At the r2SCAN level, orthorhombic BaPdAgBiSb (space group Pma2, no. 28) (under 1.5 GPa pressure) shows a maximum first-shell bond length around palladium of 2.822 Å and a volume strain εV of -2.230 %.
According to PBEsol, Rb5RhSO2 (space group P4/mmm) has an incompressibility of 23 GPa.